We ran PBEsol on HSE06+D3(BJ) geometries on a Se vacancy (charge -2; 1.6 Å into the monolayer WSe2 from the interface; nearest its centre are W at 2.4 Å, W at 2.6 Å and W at 2.6 Å) in a stack of a-HfO₂/1L-WSe₂ heterostructure (remark: atoms' shifts narrowly missed their lab check; one small model of the interface) and found that its initial-state Se 3d binding-energy shift caused by the defect (mean over 2 atoms 3.3 Å from the defect's centre) is -0.58 eV, its initial-state Hf 4f binding-energy shift caused by the defect (one atom 3.5 Å from the defect's centre) is -0.02 eV, its initial-state Se 3d binding-energy shift caused by the defect (one atom 3.5 Å from the defect's centre) is -0.79 eV, its initial-state O 1s binding-energy shift caused by the defect (one atom 3.6 Å from the defect's centre) is -0.07 eV, its initial-state O 1s binding-energy shift caused by the defect (one atom 3.7 Å from the defect's centre) is -0.02 eV and its initial-state W 4f binding-energy shift caused by the defect (one atom 4.1 Å from the defect's centre) is -0.65 eV.